Computed values

21R-SiC, Al_Si (site 5 of 7), doped with 14.3% aluminum / revPBE+D3(BJ) / calculated maximum bandgap in the neighbourhood of the Fermi energy: 1.026 eV / calculated occupied-unoccupied gap: 0.000 eV [measured: undoped SiC (21R, R3m): band gap 2.86 eV (4.2 K, indirect, exciton gap (exciton binding energy not added))]